DFT results

one Pb atom on a free-standing 1H-WSe2 sheet with an isolated W vacancy by rev-vdW-DF2 on r2SCAN+rVV10 geometries (remark: not checked against measurements; a trap on the path costs more to leave; from below, a trap on the path costs more to leave; assumes that the spin changes freely; leaving the opening costs more) → ΔE‡ for downward passage through the sheet, relative to the landing site on the upper face 1.25 eV, Ea for penetration of the sheet from below, from the landing site 1.23 eV
lone Sn atom on a substrate-free h-BN monolayer having a divacancy by HSE06+rVV10 on r2SCAN+rVV10 geometries (remark: not checked against measurements; leaving the opening costs more) → through-sheet diffusion barrier from where the atom lands 1.13 eV
one In atom on a perfect, vacancy-free 1T-SnS2 ML sheet (freestanding) by HSE06+rVV10 on r2SCAN+rVV10 geometries (remark: not checked against measurements; may not be converged) → through-sheet diffusion barrier from where the atom lands 3.65 eV, activation energy for penetration of the sheet from its lowest-energy site 3.85 eV
one Au atom on a perfect, vacancy-free 1H-MoS2 ML sheet (freestanding) by rev-vdW-DF2 on r2SCAN+rVV10 geometries (remark: not checked against measurements) → through-sheet diffusion barrier from where the atom lands 6.19 eV
one Cr atom on free-standing pristine monolayer 1H-MoTe2 by RPBE on r2SCAN+rVV10 geometries (remark: not checked against measurements; the top is a crossing of two electronic states; a trap on the path costs more to leave; assumes that the spin changes freely) → through-sheet diffusion barrier from where the atom lands 1.48 eV
isolated Au atom on substrate-free 1H-NbS2 single layer with a through-thickness S divacancy, one S atom missing from each face at the same lateral site by RPBE on rev-vdW-DF2 geometries (remark: not checked against measurements; leaving the opening costs more) → through-sheet diffusion barrier from where the atom lands 1.58 eV
one Bi atom on free-standing monolayer 1T-SnS2 with two S vacancies, one in each face and as close as they can be by r2SCAN+rVV10 (remark: not checked against measurements) → through-sheet diffusion barrier from where the atom lands 1.92 eV, activation energy for penetration of the sheet from its lowest-energy site 2.07 eV
one Co atom on free-standing pristine monolayer 1T-SnS2 by HSE06+rVV10 on r2SCAN+rVV10 geometries (remark: not checked against measurements) → through-sheet diffusion barrier from where the atom lands 2.33 eV
one Cu atom on a free-standing 1H-WSe2 sheet missing one complete WSe_6 trigonal prism by r2SCAN+rVV10 (remark: not checked against measurements; the empty opening is metastable; the atom falls into the opening, which then holds it; a hop in from further out wasn't calculated; leaving the opening costs more) → through-sheet diffusion barrier from where the atom lands 0.00 eV
one Na atom on free-standing monolayer h-BN with a single B vacancy, at 6% biaxial tension by rev-vdW-DF2 on r2SCAN+rVV10 geometries (remark: not checked against measurements; leaving the opening costs more) → through-sheet diffusion barrier from where the atom lands 1.57 eV
Li single atom on defective free-standing 1H-WSe2 monolayer with a four-atom vacancy (1 W + 3 neighbouring Se) cut from the upper side by HSE06+rVV10 on r2SCAN+rVV10 geometries (remark: not checked against measurements; leaving the opening costs more) → ΔE‡ for downward passage through the sheet, relative to the landing site on the upper face 0.28 eV, Ea for penetration of the sheet from below, from the landing site 0.18 eV
isolated Cs atom on substrate-free 1H-MoSe2 single layer with a through-thickness Se divacancy, one Se atom missing from each face at the same lateral site by RPBE on r2SCAN+rVV10 geometries (remark: not checked against measurements; assumes that the spin changes freely) → through-sheet diffusion barrier from where the atom lands 6.24 eV
one Sc atom on a perfect, vacancy-free 1T-PtSe2 ML sheet (freestanding) by rev-vdW-DF2 on r2SCAN+rVV10 geometries (remark: not checked against measurements; may not be converged; a trap on the path costs more to leave) → through-sheet diffusion barrier from where the atom lands 0.20 eV
one Pt atom on unsupported monolayer 1H-MoS2 with a 21.8° tilt boundary of pentagon-heptagon pairs, S-S bonded by rev-vdW-DF2 on r2SCAN+rVV10 geometries (remark: not checked against measurements; leaving the opening costs more) → through-sheet diffusion barrier from where the atom lands 0.96 eV, activation energy for penetration of the sheet from its lowest-energy site 1.60 eV
isolated Ni atom on substrate-free 1H-MoSe2 single layer with a through-thickness Se divacancy, one Se atom missing from each face at the same lateral site by RPBE on r2SCAN+rVV10 geometries (remark: not checked against measurements; the top is a crossing of two electronic states) → through-sheet diffusion barrier from where the atom lands 1.63 eV
free-standing monolayer 1T-PtSe2 with one Pt vacancy and one adsorbed Sb atom by rev-vdW-DF2 on r2SCAN+rVV10 geometries (remark: not checked against measurements; a trap on the path costs more to leave; from below, a trap on the path costs more to leave; the highest hop lies on one face, not in the crossing) → ΔE‡ for downward passage through the sheet, relative to the landing site on the upper face 0.62 eV, Ea for penetration of the sheet from below, from the landing site 2.35 eV
one Na atom on free-standing monolayer 1H-MoS2 with O substituting both S atoms of one column by HSE06+rVV10 on r2SCAN+rVV10 geometries (remark: not checked against measurements) → through-sheet diffusion barrier from where the atom lands 6.82 eV
one Pd atom on free-standing monolayer 1H-MoSe2 with one Mo vacancy by r2SCAN+rVV10 (remark: not checked against measurements; leaving the opening costs more) → through-sheet diffusion barrier from where the atom lands 0.07 eV
one Sr atom on a perfect, vacancy-free 1H-NbS2 ML sheet (freestanding) by r2SCAN+rVV10 on rev-vdW-DF2 geometries (remark: not checked against measurements; noisy, as this method makes the sheet falsely magnetic) → through-sheet diffusion barrier from where the atom lands 6.53 eV
one Zr atom on free-standing monolayer h-BN with a single N vacancy by RPBE on r2SCAN+rVV10 geometries (remark: not checked against measurements; a trap on the path costs more to leave) → ΔE‡ for downward passage through the sheet, relative to the landing site on the upper face 3.02 eV, Ea for penetration of the sheet from below, from the landing site 3.01 eV
single Ni atom on Se-deficient freestanding monolayer 1T-PtSe2, with a closest pair of Se atoms removed from the top and bottom surfaces by HSE06+rVV10 on r2SCAN+rVV10 geometries (remark: not checked against measurements) → through-sheet diffusion barrier from where the atom lands 0.96 eV
one Sb atom on a free-standing 1H-MoSe2 sheet with an O impurity on one Se site of the upper surface by HSE06+rVV10 on r2SCAN+rVV10 geometries (remark: not checked against measurements; assumes that the spin changes freely) → ΔE‡ for downward passage through the sheet, relative to the landing site on the upper face 3.99 eV, Ea for penetration of the sheet from below, from the landing site 3.82 eV
one Ti atom on a perfect, vacancy-free 1H-WS2 ML sheet (freestanding) by rev-vdW-DF2 on r2SCAN+rVV10 geometries (remark: not checked against measurements; a trap on the path costs more to leave; assumes that the spin changes freely) → through-sheet diffusion barrier from where the atom lands 2.82 eV
Fe adatom on substrate-free graphene with a V2 (divacancy) defect by rev-vdW-DF2 on r2SCAN+rVV10 geometries (remark: not checked against measurements; may not be converged; leaving the opening costs more) → through-sheet diffusion barrier from where the atom lands 0.23 eV